zinc-blende calcium monotelluride / AFQMC / cohesive energy: 3.671 eV/atom [experimental value: CaTe (Fm-3m): cohesive energy 662 kJ/mol (heats of formation)]